Crystal, Symmetry, Functional, Magnetization M [μB per atom]
Fe5CoGa2, P-4m2, r2SCAN meta-GGA, 1.8
ScTe5, Cmcm, HSE06 hybrid DFT, 0.0